[GGA-PBEsol] rock-salt magnesium sulfide: formation energy = -1.5 eV per atom; vs experiment: formation enthalpy = -1.793 eV/atom (298.15 K)